BiInAgCo (space group Pmn21), -1.5% strain applied along the [100] axis by PET-OMat-S (machine-learned potential) => volume 21.0 Å³ per atom
YGaBr6 (space group Fm-3m) by AM05 => formation energy -1.20 eV per atom